Simulation summary

According to PBEsol, trigonal ZnCd5S3Se3 (P3m1) has an enthalpy of formation of -0.61 eV atom⁻¹.
At the LDA level, trigonal Sn3C (P3m1) shows an enthalpy of formation of 0.56 eV atom⁻¹.
According to PBE, MgZnO2 (C2/m) has an enthalpy of formation of -2.01 eV atom⁻¹.
According to PBEsol, hexagonal ordered Na0.5Li0.5S (P63/mmc) has an enthalpy of formation of -0.85 eV atom⁻¹.
According to PBEsol, tetragonal TaSbO5 (I4mm) has an enthalpy of formation of -1.94 eV atom⁻¹.
According to rev-vdW-DF2, Si6O (P-31m) has an enthalpy of formation of 0.29 eV atom⁻¹.
According to r2SCAN, rhombohedral AlScGeO (R-3m) has an enthalpy of formation of -1.65 eV atom⁻¹.
According to PET-OMat-S+D3(BJ) (machine-learned potential), In2SeS (P-6m2) has an enthalpy of formation of -0.54 eV atom⁻¹.
According to PBE, rhombohedral GaAl6As6Bi (R3m) has an enthalpy of formation of -0.36 eV atom⁻¹.
At the PBE+U level, RbFeMo2O8 (P-3m1) shows an enthalpy of formation of -2.08 eV atom⁻¹.
At the PBE+D3(BJ) level, GaBNP (P3m1) shows an enthalpy of formation of 0.27 eV atom⁻¹.
At the PBEsol level, a free-standing 2D crystal of AsSbSe3 shows an enthalpy of formation of -0.17 eV atom⁻¹.
According to PBEsol, tetragonal SnZrBa2O6 (P4/mmm) has an enthalpy of formation of -2.90 eV atom⁻¹.
According to LDA, cubic FeAgK2F6 (Fm-3m) (remark: doubtful: it includes the strain energy of another functional's geometry) has an enthalpy of formation of -2.54 eV atom⁻¹.
At the r2SCAN level, LiNb2O5 (Pnma) shows an enthalpy of formation of -2.72 eV atom⁻¹.
According to PBE, rhombohedral BiLi2PO6 (R3) (remark: doubtful: it includes the strain energy of another functional's geometry) has an enthalpy of formation of -1.53 eV atom⁻¹.
At the SCAN level, hexagonal Pt2Ge (P63/mmc) (remark: doubtful: it includes the strain energy of another functional's geometry) shows an enthalpy of formation of -0.25 eV atom⁻¹.
At the MACE-MPA-0 (machine-learned potential) level, trigonal Nb2Ti3HfN6 (P3m1) shows an enthalpy of formation of -1.51 eV atom⁻¹.
According to PBE, cubic MgNi3O4 (Pm-3n) has an enthalpy of formation of -1.24 eV atom⁻¹.
According to PBEsol, cubic ruthenium monosilicide (Fm-3m) has an enthalpy of formation of 0.01 eV atom⁻¹. Experimentally, RuSi (phase not stated) has a formation enthalpy of -84.5 kJ/mol (298 K).
According to PBEsol, monoclinic Sn2Ag3Cu3 (Pm) has an enthalpy of formation of 0.12 eV atom⁻¹.
According to PBE+U, hexagonal Pd6GdAs4 (P-6m2) has an enthalpy of formation of -0.56 eV atom⁻¹.
According to PBEsol, orthorhombic GaIn2AlAs2P2 (Pmm2) has an enthalpy of formation of -0.29 eV atom⁻¹.
According to PET-OMat-S (machine-learned potential), trigonal Ga3NPAs (P3m1) has an enthalpy of formation of -0.17 eV atom⁻¹.
At the r2SCAN level, Ga7SbAs8 (Pm) shows an enthalpy of formation of -0.29 eV atom⁻¹.
At the r2SCAN+SOC level, trigonal Sb3B5N8 (P3m1) (remark: doubtful: it includes the strain energy of another functional's geometry) shows an enthalpy of formation of 0.16 eV atom⁻¹.
According to r2SCAN+rVV10, trigonal Zr3Se5Te (P3m1) (remark: doubtful: it includes the strain energy of another functional's geometry) has an enthalpy of formation of -1.48 eV atom⁻¹.
According to PBE+D4, orthorhombic Ag2Mg3Li3 (Amm2) (remark: doubtful: it includes the strain energy of another functional's geometry) has an enthalpy of formation of -0.11 eV atom⁻¹.
According to PET-OMat-S (machine-learned potential), trigonal Co7Ge2Si2 (P3m1) has an enthalpy of formation of -0.20 eV atom⁻¹.
According to PBE, rhombohedral Mg2SiGeO6 (R3) has an enthalpy of formation of -2.39 eV atom⁻¹.
According to PBEsol, tetragonal GeBi2Te4 (I-4m2) has an enthalpy of formation of -0.05 eV atom⁻¹. Experimentally, GeBi2Te4 (R-3m) has a formation enthalpy of -114 kJ/mol, or -0.169 eV/atom.
According to PBEsol, LaTiNO2 (Pmma) (remark: doubtful: it includes the strain energy of another functional's geometry) has an enthalpy of formation of -2.81 eV atom⁻¹.